DFT results

| formula | symmetry | functional | ΔEf [eV atom⁻¹] |
|---|---|---|---|
| Hf4SiBi2 | I4/mcm | r2SCAN | -0.5 |
| CaPtC₂N₂ | Cmcm | PBE | -0.4 |